Simulation summary

- monoclinic CuGe2P3 [Cc]: r2SCAN+SOC (remark: The undoped crystal's own electrons and holes change the coefficient by 10 μV/K or more up to 10¹⁸ per cm³ at 300 K, up to 10¹⁹ at 600 K and up to 10²⁰ at 900 K, and the second set's often at heavier doping and lower temperature too. Those values, of which some even have their sign reversed, hang on the gap, and on giving electrons and holes the same relaxation time. r2SCAN usually makes a gap too narrow. HSE06 gives these bands a gap of 0.64 eV) relaxation-time-normalized conductivity at 300 K (undoped, third-highest principal value) 0.025 ×10¹⁸ per Ω m s, relaxation-time-normalized conductivity at 600 K (undoped, third-highest principal value) 0.41 ×10¹⁸ per Ω m s, relaxation-time-normalized conductivity at 900 K (undoped, third-highest principal value) 1.4 ×10¹⁸ per Ω m s
- tetragonal MgAu2O4 [I4_1/a]: r2SCAN+SOC electrical conductivity per relaxation time σ/τ of the undoped material at 900 K 0.00050 ×10¹⁸ per Ω m s
- rhombohedral HgGa4As4Se [R3m]: r2SCAN+SOC (remark: The undoped crystal's own electrons and holes change the coefficient by 10 μV/K or more up to 10¹⁸ per cm³ at 600 K and up to 10¹⁹ at 900 K, and the second set's often at heavier doping and lower temperature too. Those values, of which some even have their sign reversed, hang on the gap, and on giving electrons and holes the same relaxation time. r2SCAN usually makes a gap too narrow. HSE06 gives these bands a gap of 0.90 eV) electrical conductivity per relaxation time σ/τ of the undoped material at 300 K 7.9e-05 ×10¹⁸ per Ω m s, electrical conductivity per relaxation time σ/τ of the undoped material at 600 K 0.025 ×10¹⁸ per Ω m s, electrical conductivity per relaxation time σ/τ of the undoped material at 900 K 0.21 ×10¹⁸ per Ω m s
- monoclinic PtSnS4 [P2/m]: HSE06+SOC electrical conductivity per relaxation time σ/τ of the undoped material at 900 K 0.00017 ×10¹⁸ per Ω m s
- orthorhombic BeSiAsP [I2_12_12_1]: HSE06+SOC electrical conductivity per relaxation time σ/τ of the undoped material at 900 K 0.00066 ×10¹⁸ per Ω m s
- monoclinic In6S7 [P2_1/m]: HSE06+SOC conductivity-to-relaxation-time ratio (undoped, most conductive direction, 600 K) 0.0015 ×10¹⁸ per Ω m s, conductivity-to-relaxation-time ratio (undoped, most conductive direction, 900 K) 0.041 ×10¹⁸ per Ω m s, undoped σ/τ along the second-best conducting axis at 600 K 0.0014 ×10¹⁸ per Ω m s, undoped σ/τ along the second-best conducting axis at 900 K 0.033 ×10¹⁸ per Ω m s, relaxation-time-normalized conductivity at 600 K (undoped, third-highest principal value) 0.00089 ×10¹⁸ per Ω m s, relaxation-time-normalized conductivity at 900 K (undoped, third-highest principal value) 0.023 ×10¹⁸ per Ω m s
- monoclinic PtSnSe4 [P2/m]: r2SCAN+SOC (remark: The undoped crystal's own electrons and holes change the coefficient by 10 μV/K or more up to 10¹⁸ per cm³ at 600 K and up to 10¹⁹ at 900 K, and the second set's often at heavier doping and lower temperature too. Those values hang on the gap, and on giving electrons and holes the same relaxation time. r2SCAN usually makes a gap too narrow. HSE06 gives these bands a gap of 0.86 eV) relaxation-time-normalized conductivity at 300 K (undoped, third-highest principal value) 5.1e-05 ×10¹⁸ per Ω m s, relaxation-time-normalized conductivity at 600 K (undoped, third-highest principal value) 0.030 ×10¹⁸ per Ω m s, relaxation-time-normalized conductivity at 900 K (undoped, third-highest principal value) 0.35 ×10¹⁸ per Ω m s
- kawazulite (Bi2Te2Se): HSE06+SOC electrical conductivity per relaxation time σ/τ of the undoped material at 300 K 0.023 ×10¹⁸ per Ω m s, electrical conductivity per relaxation time σ/τ of the undoped material at 600 K 0.68 ×10¹⁸ per Ω m s, electrical conductivity per relaxation time σ/τ of the undoped material at 900 K 2.5 ×10¹⁸ per Ω m s
- monoclinic Ba3Ag2Te4 [C2/m]: r2SCAN+SOC conductivity-to-relaxation-time ratio (undoped, most conductive direction, 900 K) 0.00098 ×10¹⁸ per Ω m s, undoped σ/τ along the second-best conducting axis at 900 K 0.00051 ×10¹⁸ per Ω m s, relaxation-time-normalized conductivity at 900 K (undoped, third-highest principal value) 0.00024 ×10¹⁸ per Ω m s
- Ba2Cd2As3 [C2/m]: r2SCAN+SOC (remark: The undoped crystal's own electrons and holes change the coefficient by 10 μV/K or more up to 10¹⁹ per cm³ at 600 K and up to 10¹⁹ at 900 K, and the second set's often at heavier doping and lower temperature too. Those values, of which some even have their sign reversed, hang on the gap, and on giving electrons and holes the same relaxation time. r2SCAN usually makes a gap too narrow. HSE06 gives these bands a gap of 0.65 eV) conductivity-to-relaxation-time ratio (undoped, most conductive direction, 300 K) 0.0051 ×10¹⁸ per Ω m s, conductivity-to-relaxation-time ratio (undoped, most conductive direction, 600 K) 0.36 ×10¹⁸ per Ω m s, conductivity-to-relaxation-time ratio (undoped, most conductive direction, 900 K) 1.7 ×10¹⁸ per Ω m s, undoped σ/τ along the second-best conducting axis at 300 K 0.0033 ×10¹⁸ per Ω m s, undoped σ/τ along the second-best conducting axis at 600 K 0.22 ×10¹⁸ per Ω m s, undoped σ/τ along the second-best conducting axis at 900 K 1.0 ×10¹⁸ per Ω m s
- monoclinic SrPt4As6 [C2/c]: HSE06+SOC relaxation-time-normalized conductivity at 300 K (undoped, third-highest principal value) 0.00012 ×10¹⁸ per Ω m s, relaxation-time-normalized conductivity at 600 K (undoped, third-highest principal value) 0.045 ×10¹⁸ per Ω m s, relaxation-time-normalized conductivity at 900 K (undoped, third-highest principal value) 0.42 ×10¹⁸ per Ω m s
- Cu2HgSiSe2S2 [Fmm2]: r2SCAN+SOC (remark: The undoped crystal's own electrons and holes change the coefficient by 10 μV/K or more up to 10¹⁸ per cm³ at 600 K and up to 10¹⁹ at 900 K, and the second set's often at heavier doping and lower temperature too. Those values, of which some even have their sign reversed, hang on the gap, and on giving electrons and holes the same relaxation time. r2SCAN usually makes a gap too narrow. HSE06 gives these bands a gap of 1.30 eV) conductivity-to-relaxation-time ratio (undoped, a direction, 300 K) 4.3e-05 ×10¹⁸ per Ω m s, conductivity-to-relaxation-time ratio (undoped, a direction, 600 K) 0.031 ×10¹⁸ per Ω m s, conductivity-to-relaxation-time ratio (undoped, a direction, 900 K) 0.39 ×10¹⁸ per Ω m s, σb/τ (undoped, 300 K) 6.6e-05 ×10¹⁸ per Ω m s, σb/τ (undoped, 600 K) 0.042 ×10¹⁸ per Ω m s, σb/τ (undoped, 900 K) 0.48 ×10¹⁸ per Ω m s
- monoclinic NiP2Se6 [C2]: r2SCAN+SOC (remark: The undoped crystal's own electrons and holes change the coefficient by 10 μV/K or more up to 10¹⁸ per cm³ at 300 K, up to 10²⁰ at 600 K and up to 10²¹ at 900 K, and the second set's often at heavier doping and lower temperature too. Those values, of which some even have their sign reversed, hang on the gap, and on giving electrons and holes the same relaxation time. r2SCAN usually makes a gap too narrow. HSE06 gives these bands a gap of 0.56 eV) relaxation-time-normalized conductivity at 300 K (undoped, third-highest principal value) 0.025 ×10¹⁸ per Ω m s, relaxation-time-normalized conductivity at 600 K (undoped, third-highest principal value) 0.66 ×10¹⁸ per Ω m s, relaxation-time-normalized conductivity at 900 K (undoped, third-highest principal value) 2.6 ×10¹⁸ per Ω m s
- cubic PrRh3C [Pm-3m]: HSE06 electrical conductivity per relaxation time σ/τ of the undoped material at 300 K 170 ×10¹⁸ per Ω m s, electrical conductivity per relaxation time σ/τ of the undoped material at 600 K 170 ×10¹⁸ per Ω m s, electrical conductivity per relaxation time σ/τ of the undoped material at 900 K 170 ×10¹⁸ per Ω m s
- Mg2Si2As3P [C2]: r2SCAN+SOC electrical conductivity per relaxation time σ/τ of the undoped material at 900 K 0.00044 ×10¹⁸ per Ω m s
- tetragonal BaPd2P4 [I4/mmm]: r2SCAN+SOC (remark: The undoped crystal's own electrons and holes change the coefficient by 10 μV/K or more up to 10²¹ per cm³ at 300 K, up to 10²¹ at 600 K and up to 10²¹ at 900 K, and the second set's often at heavier doping and lower temperature too. Those values hang on the overlap, and on giving electrons and holes the same relaxation time. r2SCAN can close a real gap. HSE06 gives these bands no gap) electrical conductivity per relaxation time σ/τ of the undoped material at 300 K 170 ×10¹⁸ per Ω m s, electrical conductivity per relaxation time σ/τ of the undoped material at 600 K 170 ×10¹⁸ per Ω m s, electrical conductivity per relaxation time σ/τ of the undoped material at 900 K 180 ×10¹⁸ per Ω m s
- zincblende GaSb [F-43m]: r2SCAN+SOC (remark: The undoped crystal's own electrons and holes change the coefficient by 10 μV/K or more up to 10¹⁸ per cm³ at 600 K and up to 10¹⁹ at 900 K, and the second set's often at heavier doping and lower temperature too. Those values, of which some even have their sign reversed, hang on the gap, and on giving electrons and holes the same relaxation time. r2SCAN usually makes a gap too narrow. HSE06 gives these bands a gap of 0.66 eV) electrical conductivity per relaxation time σ/τ of the undoped material at 300 K 0.0025 ×10¹⁸ per Ω m s, electrical conductivity per relaxation time σ/τ of the undoped material at 600 K 0.12 ×10¹⁸ per Ω m s, electrical conductivity per relaxation time σ/τ of the undoped material at 900 K 0.72 ×10¹⁸ per Ω m s
- In3GaP4 [P-43m]: r2SCAN+SOC electrical conductivity per relaxation time σ/τ of the undoped material at 900 K 0.0039 ×10¹⁸ per Ω m s
- HgZnS2 [Pmn21]: HSE06+SOC electrical conductivity per relaxation time σ/τ of the undoped material at 900 K 0.00062 ×10¹⁸ per Ω m s
- tetragonal Ag2CuPTe4 [I-4]: r2SCAN+SOC (remark: The undoped crystal's own electrons and holes change the coefficient by 10 μV/K or more up to 10¹⁹ per cm³ at 300 K, up to 10²⁰ at 600 K and up to 10²⁰ at 900 K, and the second set's often at heavier doping and lower temperature too. Those values hang on the overlap, and on giving electrons and holes the same relaxation time. r2SCAN can close a real gap. HSE06 gives these bands a gap of 0.37 eV) conductivity-to-relaxation-time ratio (undoped, a direction, 300 K) 2.2 ×10¹⁸ per Ω m s, conductivity-to-relaxation-time ratio (undoped, a direction, 600 K) 4.6 ×10¹⁸ per Ω m s, conductivity-to-relaxation-time ratio (undoped, a direction, 900 K) 8.2 ×10¹⁸ per Ω m s, σc/τ (undoped, 300 K) 1.9 ×10¹⁸ per Ω m s, σc/τ (undoped, 600 K) 3.9 ×10¹⁸ per Ω m s, σc/τ (undoped, 900 K) 6.5 ×10¹⁸ per Ω m s
- wurtzite InAs [P63mc]: r2SCAN+SOC (remark: The undoped crystal's own electrons and holes change the coefficient by 10 μV/K or more up to 10¹⁸ per cm³ at 300 K, up to 10¹⁹ at 600 K and up to 10¹⁹ at 900 K, and the second set's often at heavier doping and lower temperature too. Those values, of which some even have their sign reversed, hang on the gap, and on giving electrons and holes the same relaxation time. r2SCAN usually makes a gap too narrow. HSE06 gives these bands a gap of 0.36 eV) electrical conductivity per relaxation time σ/τ of the undoped material at 300 K 0.089 ×10¹⁸ per Ω m s, electrical conductivity per relaxation time σ/τ of the undoped material at 600 K 0.55 ×10¹⁸ per Ω m s, electrical conductivity per relaxation time σ/τ of the undoped material at 900 K 1.3 ×10¹⁸ per Ω m s
- monoclinic Ba2AlTe4 [P2_1/m]: r2SCAN+SOC (remark: The undoped crystal's own electrons and holes change the coefficient by 10 μV/K or more up to 10²⁰ per cm³ at 300 K, up to 10²¹ at 600 K and up to 10²¹ at 900 K, and the second set's often at heavier doping and lower temperature too. Those values, of which some even have their sign reversed, hang on the overlap, and on giving electrons and holes the same relaxation time. r2SCAN can close a real gap. HSE06 gives these bands no gap) conductivity-to-relaxation-time ratio (undoped, most conductive direction, 300 K) 530 ×10¹⁸ per Ω m s, conductivity-to-relaxation-time ratio (undoped, most conductive direction, 600 K) 540 ×10¹⁸ per Ω m s, conductivity-to-relaxation-time ratio (undoped, most conductive direction, 900 K) 530 ×10¹⁸ per Ω m s, undoped σ/τ along the second-best conducting axis at 300 K 0.20 ×10¹⁸ per Ω m s, undoped σ/τ along the second-best conducting axis at 600 K 0.20 ×10¹⁸ per Ω m s, undoped σ/τ along the second-best conducting axis at 900 K 0.21 ×10¹⁸ per Ω m s
- monoclinic As2SeS2 [P2_1/c]: r2SCAN+SOC (remark: The undoped crystal's own electrons and holes change the coefficient by 10 μV/K or more up to 10¹⁸ per cm³ at 900 K, and the second set's often at heavier doping and lower temperature too. Those values hang on the gap, and on giving electrons and holes the same relaxation time. r2SCAN usually makes a gap too narrow. HSE06 gives these bands a gap of 1.80 eV) conductivity-to-relaxation-time ratio (undoped, most conductive direction, 600 K) 4.3e-05 ×10¹⁸ per Ω m s, conductivity-to-relaxation-time ratio (undoped, most conductive direction, 900 K) 0.0051 ×10¹⁸ per Ω m s, undoped σ/τ along the second-best conducting axis at 600 K 2.4e-05 ×10¹⁸ per Ω m s, undoped σ/τ along the second-best conducting axis at 900 K 0.0026 ×10¹⁸ per Ω m s, relaxation-time-normalized conductivity at 600 K (undoped, third-highest principal value) 1.6e-05 ×10¹⁸ per Ω m s, relaxation-time-normalized conductivity at 900 K (undoped, third-highest principal value) 0.0018 ×10¹⁸ per Ω m s
- Tm2CdGe2 [P4/mbm]: HSE06 conductivity-to-relaxation-time ratio (undoped, a direction, 300 K) 190 ×10¹⁸ per Ω m s, conductivity-to-relaxation-time ratio (undoped, a direction, 600 K) 190 ×10¹⁸ per Ω m s, conductivity-to-relaxation-time ratio (undoped, a direction, 900 K) 190 ×10¹⁸ per Ω m s, σc/τ (undoped, 300 K) 280 ×10¹⁸ per Ω m s, σc/τ (undoped, 600 K) 280 ×10¹⁸ per Ω m s, σc/τ (undoped, 900 K) 280 ×10¹⁸ per Ω m s